Calculated properties

Crystal & Symmetry & System & Method & MLIP-BTE ⟨κ$_{lat}$⟩ at room temperature [W m-1 K-1] & Phonon thermal conductivity in the direction of highest conductivity at room temperature from Boltzmann transport calculations with an ML potential [W m-1 K-1] & min. principal κ$_{L}$ (300 K, BTE, MLIP) [W m-1 K-1] & MLIP-based Boltzmann-transport lattice thermal conductivity anisotropy (highest/lowest direction) at room temperature & Tr(κ$_{L}$)/3 of the isotope-pure crystal at room temperature from the phonon Boltzmann equation with an ML interatomic potential [W m-1 K-1] & Phonon ⟨Γ/ω⟩ at room temperature (MLIP, BTE) [%] \\
\hline
Cs$_{8}$Ga$_{6}$Al$_{5}$Cl & R$\bar{3}$c & temperature: 300 & Boltzmann equation in PET-MAD, on a structure that the potential relaxed and DFT didn't & 0.31 & 0.32 & 0.30 & 1.07 & 0.31 & 6.50 \\